We ran DFT-PBEsol on a neutral N vacancy (next to 1 Al and 3 Ga) in GaAl3N3As in P3m1 (32-atom cell) and found that its density of states within about 0.4 eV of the Fermi level is 0.167 states/eV per atom.
When substitutional Sb on the Nb site (Sb(Nb)) in 2H-NbSe2 (site fraction 1/8) is calculated with rMS-RPBEl, the density of states within about 0.4 eV of the Fermi level is 0.655 states/eV per atom.
We ran DFT (r2SCAN) on substitutional Pd on the Pt site (Pd(Pt)) (site 1 of 3) in Pt5RhV2 in Pbam (site fraction 1/20) (remark: doubtful) and found that its density of states within about 0.4 eV of the Fermi level is 0.917 states/eV per atom, its spin polarisation near the Fermi level is 55.61 %, its net spin moment of the cell is 7.694 μB and its largest spin moment on one atom is 1.637 μB.
We ran DFT (r2SCAN) on Cu5AgCo in P1 and found that its density of states within about 0.4 eV of the Fermi level is 0.355 states/eV per atom and its largest spin moment on one atom is 1.953 μB.
When a neutral Pd self-interstitial (Pd(i)) in PdTi4S8 in C2/m (periodic cell with 26 atoms) is calculated with DFT-PBEsol, the density of states within about 0.4 eV of the Fermi level is 0.385 states/eV per atom.
When substitutional Si on the Sb site (Si(Sb)) in Ni2CoSb in P4/mmm (site fraction 1/8) is calculated with r2SCAN+SOC, the density of states within about 0.4 eV of the Fermi level is 0.840 states/eV per atom.
We ran DFT (r2SCAN) on a neutral Ti vacancy (V(Ti)) in TaTi2Ge2 in P4/mbm (periodic cell with 30 atoms) and found that its density of states within about 0.4 eV of the Fermi level is 0.522 states/eV per atom.
We ran HISS on TiZrHf6N2 in Fm-3m and found that its density of states within about 0.4 eV of the Fermi level is 0.717 states/eV per atom, its shear modulus (Hill average) is 94.83 GPa, its Young's modulus (Hill average) is 236.8 GPa, its highest zone-centre vibration of the computed cell is 533.0 cm⁻¹, its Poisson's ratio (Hill average) is 0.249 and its longitudinal speed of sound in a polycrystal is 4.988 km/s.
We ran HSE12s on Ir11PdTa4 in Ama2 (two widely spaced dopants) and found that its density of states within about 0.4 eV of the Fermi level is 0.276 states/eV per atom.
When InPtV6 in Pm-3 is calculated with hybrid DFT (HSE06), the density of states within about 0.4 eV of the Fermi level is 0.728 states/eV per atom.
When substitutional W on the Ta site (W(Ta)) (next to 5 Si, 2 Ta and 8 V) in V6NbTa3Si6 in Amm2 (site fraction 1/6) is calculated with BEEF-vdW, the density of states within about 0.4 eV of the Fermi level is 0.738 states/eV per atom.
We ran DFT (LDA) on a neutral Pt vacancy (V(Pt)) in AlPtMg in Pnma (periodic cell with 24 atoms) and found that its density of states within about 0.4 eV of the Fermi level is 0.350 states/eV per atom.
When CuMgSi in P31m is calculated with DFT-PBEsol, the density of states within about 0.4 eV of the Fermi level is 0.381 states/eV per atom.
We ran r2SCAN+D3(BJ)-ATM on a neutral He interstitial (He(i)) in GaCuPd4As in P4/mmm (periodic cell with 28 atoms) and found that its density of states within about 0.4 eV of the Fermi level is 0.388 states/eV per atom.
When BiNiZr in F-43m is calculated with DFT (r2SCAN), the density of states within about 0.4 eV of the Fermi level is 0.688 states/eV per atom, the shear modulus (Hill average) is 44.38 GPa, the Young's modulus (Hill average) is 117.8 GPa, the elastic constant C11 is 202.8 GPa, the elastic constant C12 is 69.14 GPa and the elastic constant C44 is 33.56 GPa.
When Ag substituting for Pd (site 3 of 4) in Pd9NiIn2 in P4/mmm (1 in 18) is calculated with TM, the density of states within about 0.4 eV of the Fermi level is 0.882 states/eV per atom.
We ran TPSS on SnZr3Si in Cmmm and found that its density of states within about 0.4 eV of the Fermi level is 0.753 states/eV per atom.
We ran hybrid DFT (HSE06) on Fe6PdNi5 in Cmmm and found that its density of states within about 0.4 eV of the Fermi level is 0.410 states/eV per atom, its spin polarisation near the Fermi level is -48.18 % and its largest spin moment on one atom is 3.338 μB.
We ran hybrid DFT (HSE06) on TiZr4HfN6 in P3m1 and found that its density of states within about 0.4 eV of the Fermi level is 0.291 states/eV per atom.
When Pd9Te16N2 in C2/m (two solute atoms near each other) is calculated with HISS, the density of states within about 0.4 eV of the Fermi level is 0.345 states/eV per atom.
When a neutral Ca interstitial in Sr2CaAu4Ga3 in P-4m2 (30-atom cell) is calculated with DFT (r2SCAN), the density of states within about 0.4 eV of the Fermi level is 0.452 states/eV per atom.
When TaTiNbMo5 in Fmm2 is calculated with vdW-DF-cx, the density of states within about 0.4 eV of the Fermi level is 0.750 states/eV per atom.
We ran DFT-PBEsol on H4FeNBr3 in P6_3 and found that its density of states within about 0.4 eV of the Fermi level is 0.363 states/eV per atom, its spin polarisation near the Fermi level is -99.95 % and its largest spin moment on one atom is 3.475 μB.
We ran DFT (r2SCAN) on Al3PtTi2 in P6_3/mmc and found that its density of states within about 0.4 eV of the Fermi level is 0.527 states/eV per atom, its spin polarisation near the Fermi level is -16.23 % and its largest spin moment on one atom is 0.910 μB.
We ran DFT-PBEsol on substitutional Al on the Fe site (Al(Fe)) (site 2 of 2) in Fe6MnGe in P-6m2 (site fraction 1/18) (remark: doubtful) and found that its density of states within about 0.4 eV of the Fermi level is 1.038 states/eV per atom, its spin polarisation near the Fermi level is -11.62 %, its net spin moment of the cell is 14.38 μB and its largest spin moment on one atom is 2.357 μB.
When TaNbN in P-3m1 is calculated with optB88-vdW, the density of states within about 0.4 eV of the Fermi level is 0.446 states/eV per atom.
When substitutional Sc on the Pt site (Sc(Pt)) in AlCuPt2 in P4/mmm (site fraction 1/16) is calculated with DFT-PBEsol, the density of states within about 0.4 eV of the Fermi level is 0.291 states/eV per atom.
We ran TASK on a neutral Fr vacancy (V(Fr)) in CuFr2F5 in P4/mmm (periodic cell with 32 atoms) and found that its density of states within about 0.4 eV of the Fermi level is 0.266 states/eV per atom, its spin polarisation near the Fermi level is 67.81 %, its net spin moment of the cell is 4.499 μB and its largest spin moment on one atom is 0.696 μB.
When TcTlCsFCl5 in Imm2 is calculated with optB88-vdW (remark: doubtful: the average over energy may be far from the value at the Fermi level itself, and can even change the other way), the density of states within about 0.4 eV of the Fermi level is 0.893 states/eV per atom.
When substitutional Ga on the Si site (Ga(Si)) (site 1 of 2) in Co4Mo4GeSi3 in C2 (site fraction 1/9) is calculated with hybrid DFT (HSE06), the density of states within about 0.4 eV of the Fermi level is 0.388 states/eV per atom.
When a neutral Ca vacancy (V(Ca)) in SnCuCa in P31m (periodic cell with 27 atoms) is calculated with DFT (r2SCAN), the density of states within about 0.4 eV of the Fermi level is 0.452 states/eV per atom.
We ran DFT (r2SCAN) on a neutral C-on-Mo antisite (C(Mo)) (site 1 of 2) in MoTiSiC3 in P3m1 (periodic cell with 48 atoms) and found that its density of states within about 0.4 eV of the Fermi level is 0.209 states/eV per atom.